Simulation summary

SiIN(CH3)2* → N(CH3)2* + SiI* on Si-terminated Mo5Si3(110) by harmonic transition-state theory on RPBE//rev-vdW-DF2 => log₁₀ of the forward rate constant kf (s⁻¹) at 200 °C 1.8, log₁₀ of the forward rate constant kf (s⁻¹) at 300 °C 3.6, log₁₀ of the forward rate constant kf (s⁻¹) at 400 °C 4.8, log10 of the site-normalized backward rate constant in s⁻¹ at unit coverages, 300 °C 2.5
monolayer of NbOI2-type NbOClI (Cl and I on alternate bridges, with the metals paired across Cl), nonpolar reference, fully relaxed by r²SCAN+rVV10 (remark: not checked against measurements) => relative energy (polar phase set to zero) 9.51 meV per 8-atom cell
gaseous Zn(NEt2)2, name: bis(diethylamido)zinc by G0W0@ωB97X-D3(BJ)//ωB97X-D3(BJ) => BE of occupied level 1 (levels counted from the highest, degeneracies grouped) 7.7 eV
diamond(100)-(2×1), with one H on each dimer atom, after replacing 4.0 H per nm² by Br, reaction H(surface) + HBr(g) → Br(surface) + H2(g), 1.01 nm² supercell by r²SCAN+rVV10 (remark: this method missed its lab check on metals) => mean ΔE_rxn from zero up to this coverage 0.56 eV, incremental reaction energy, averaged from 1.0 per nm² up to this coverage 0.57 eV